B1 Ir1 Y1 (P-6m2, hexagonal) by r2SCAN → field gradient Vzz (Y) -7.00 ×10²¹ V/m², field gradient's asymmetry (Y) 0.00, field gradient Vzz (B) 1.35 ×10²¹ V/m², field gradient's asymmetry (B) 0.00, quadrupole coupling size (B) 1.33 MHz, highest NQR line (B) 0.663 MHz